Within RPBE//r2SCAN+rVV10, the reaction Cu(NMe3)* + NMe3(g) → Cu(NMe3)2* at a top Cu atom (originally bonded to 4 Cl) on (001)-oriented CuCl₂ surface (1.67 nm² cell) (remark: not checked against measurements; a lower magnetic state may exist; a state may be metastable; its electronic state is in doubt) is found to have a reaction energy of the ligand's uptake of 0.39 eV. The reaction Hf* + F* + HBr(g) → HfBr* + HF(g) at a top Hf atom (originally bonded to 6 F) on a-HfOF₂ (1.39 nm² cell) was studied in rev-vdW-DF2//r2SCAN+rVV10 (remark: not checked against measurements; one site of one small amorphous model), where its reaction energy of the ligand's uptake equals 0.29 eV. The reaction Ag* + Cl* + CH4(g) → Ag(CH3)* + HCl(g) at a top Ag atom (originally bonded to 4 Cl) on (100)-oriented AgCl surface (1.81 nm² cell) was studied in HSE06-D3(BJ)//r2SCAN+rVV10 (remark: not checked against measurements; includes a rearrangement of the surface; the whole slab distorted, so it may not be the real surface), where its reaction energy of the ligand's uptake equals 2.14 eV. The reaction Ga(OH)2* + F* + H2O(g) → Ga(OH)3* + HF(g) at a top Ga atom (originally bonded to 3 F and 2 O) on fluorinated β-phase Ga₂O₃(010) with 11.6 F per square nanometre (1.37 nm² cell) was studied in RPBE//r2SCAN+rVV10 (remark: not checked against measurements; a state may be metastable; the surface is metastable, as it has a lower form), where its reaction energy of the ligand's uptake equals 0.26 eV.